When tetragonal Sn4Pt3Ba2Ge in P-4m2 is calculated with r²SCAN, the nearest neighbours (Pt–Sn) is 2.69 Å, the nearest neighbours (Sn–Ge) is 2.78 Å and the nearest neighbours (Ba–Pt) is 3.57 Å.